Calculated properties

r2SCAN with spin-orbit coupling run on orthorhombic CuPtPS₂ in #36 finished: spin splitting at the bottom of the conduction band with the r2SCAN meta-GGA = 82 meV, valley splitting at the valence band maximum (r2SCAN) = 0.000 meV
r2SCAN with spin-orbit coupling run on orthorhombic ordered ZnTe₀.₈S₀.₂ in #44 finished: spin splitting at the bottom of the conduction band with the r2SCAN meta-GGA = 0.000 meV, linear-in-k spin-splitting parameter of the conduction band edge from r²SCAN = 0.15 eV Å, proportion of Rashba-type spin texture at the CB edge calculated with r²SCAN = 100 %, r²SCAN single-axis weight of the spin polarisation at the bottom of the conduction band = 57 %, overall weight of one spin axis in the CB-edge spin texture with the r2SCAN meta-GGA = 57 %, valley splitting at the valence band maximum (r2SCAN) = 0.000 meV